[r2SCAN-D4//PBE0-D3(BJ)] gas-phase reaction Mo(NMe2)4 + SiH4 → MoH(NMe2)3 + SiH3(NMe2) (remark: not checked against measurements; a ground state's spin is unsure): enthalpy of reaction at 298 K = 34.2 kJ mol⁻¹
[ωB97M-V//ωB97X-D3(BJ)] protolytic elimination of HCl from SnCl₄ + HI to form SnCl₃I in the gas phase: ΔH_rxn at 298 K = -21.2 kJ mol⁻¹, reaction Gibbs energy Δ_rG at 100 °C and 1 bar = -24.1 kJ mol⁻¹, reaction Gibbs energy Δ_rG at 200 °C and 1 bar = -24.6 kJ mol⁻¹, reaction Gibbs energy Δ_rG at 300 °C and 1 bar = -25.1 kJ mol⁻¹, reaction Gibbs energy Δ_rG at 400 °C and 1 bar = -25.5 kJ mol⁻¹
[ωB97M-V//PBE0-D3(BJ)] the gas-phase reaction Al(C2H5)2Cp → AlCp + CH3CH2CH2CH3 (remark: not checked against measurements): enthalpy of reaction at 298 K = 15.2 kJ mol⁻¹
[r2SCAN-D4//ωB97X-D3(BJ)] gas-phase oxidative addition IrCp + SiH2Cl2 → IrH(SiHCl2)Cp (remark: the same calculation in ωB97M-V missed its lab check on transition metals' reaction enthalpies; strong spin-orbit coupling is left out): ΔH_rxn at 298 K = -362.3 kJ mol⁻¹
[PBE0-D3(BJ)] the gas-phase reaction Ru(hfac)2(CO)2 + H2 → RuH(hfac)(CO)2 + Hhfac, hfac: hexafluoroacetylacetonato (remark: not checked against measurements): enthalpy of reaction at 298 K = 55.2 kJ mol⁻¹, entropy of reaction at 298 K and 1 bar = 97 J/(mol K)
[CCSD(T)//PBE0-D3(BJ)] gas-phase reaction Si(NHtBu)(NMe2)3 → Si(NH2)(NMe2)3 + Me2C=CH2 (remark: not checked against measurements): enthalpy of reaction at 298 K = 61.8 kJ mol⁻¹
[ωB97M(2)//PBE0-D3(BJ)] the gas-phase reaction Al(N(CH3)2)F2 → Al(N(CH3)2)F + F (remark: not checked against measurements): enthalpy of reaction at 298 K = 648.6 kJ mol⁻¹
[ωB97M(2)//PBE0-D3(BJ)] gas-phase reaction ZnBr2 → ZnBr + Br: enthalpy of reaction at 298 K = 376.5 kJ mol⁻¹
[CCSD(T)//PBE0-D3(BJ)] gas-phase reaction Te(iPr)2 + H2O → Te(iPr)(OH) + C3H8 (remark: not checked against measurements): enthalpy of reaction at 298 K = 33.5 kJ mol⁻¹
[PW6B95-D3(BJ)//ωB97X-D3(BJ)] the gas-phase oxidative addition W(CO)5 + Si2H6 → W(SiH3)2(CO)5 (remark: the same calculation in ωB97M-V missed its lab check on transition metals' reaction enthalpies; the bond is only partly broken in the product): ΔH_rxn at 298 K = -87.8 kJ mol⁻¹
[CCSD(T)//PBE0-D3(BJ)] gas-phase reaction Rh(EtCp)(CO)2 → Rh(EtCp)(CO) + CO (remark: not checked against measurements; a ground state's spin is unsure): enthalpy of reaction at 298 K = 222.5 kJ mol⁻¹
[ωB97M(2)//PBE0-D3(BJ)] gas-phase reaction ZnEt2 → ZnHEt + C2H4 (remark: not checked against measurements): enthalpy of reaction at 298 K = 104.6 kJ mol⁻¹
[PBE0-D3(BJ)] the gas-phase reaction Al(N(CH3)2)2Cp → Al(N(CH3)2)Cp + N(CH3)2 (remark: not checked against measurements): enthalpy of reaction at 298 K = 332.2 kJ mol⁻¹, entropy of reaction at 298 K and 1 bar = 197 J/(mol K)
[r2SCAN-D4//PBE0-D3(BJ)] gas-phase reaction TiCp(OiPr)3 → TiCpH(OiPr)2 + Me2CO (remark: not checked against measurements): enthalpy of reaction at 298 K = 185.0 kJ mol⁻¹
[ωB97M(2)//PBE0-D3(BJ)] the gas-phase reaction RuCp2 → RuCp + Cp (remark: not checked against measurements; far from the other functionals): enthalpy of reaction at 298 K = 628.8 kJ mol⁻¹
[PBE0-D3(BJ)//ωB97X-D3(BJ)] the gas-phase protolysis SiH4 + HI → SiH3I + H2: ΔH_rxn at 298 K = -65.4 kJ mol⁻¹